Calculated properties

tetragonal CuPt [I41/amd] was studied in GGA-PBEsol, where its volume equals 13.4 Å³ per atom.
A neutral N interstitial in YCu3Al2 [P6/mmm] (36-atom cell) was studied in HSE, where its density of states within about 0.4 eV of the Fermi level equals 0.336 states/eV per atom.
Within GGA-PBEsol, Lu substituting for Y (next to 1 Sc, 8 Y and 4 Zn) in Y2ScZn [P4mm] (1 in 16) is found to have a density of states within about 0.4 eV of the Fermi level of 1.243 states/eV per atom.
Within HSE, CdHg6SeTeS5 [Cm] is found to have a volume of 27.6 Å³ per atom.
Within GGA-PBEsol, a (100) film of ordered In0.25Ga0.75 (~8 Å slab cut parallel to the {110} planes of the tetragonal parent structure) is found to have a work function of 4.19 eV.
Within r²SCAN+D3(BJ)-ATM+SOC, monoclinic AlAu4Ag4 [Cm] is found to have a density of states within about 0.4 eV of the Fermi level of 0.284 states/eV per atom.
Zn substituting for Co in LaIrCoSi2 [I-4m2] (1 in 5) was studied in r²SCAN, where its density of states within about 0.4 eV of the Fermi level equals 0.507 states/eV per atom.
A neutral Nb vacancy in NbWSi3C5 [P3m1] (40-atom cell, from the pure elements) was studied in GGA-PBEsol, where its formation energy equals 3.82 eV.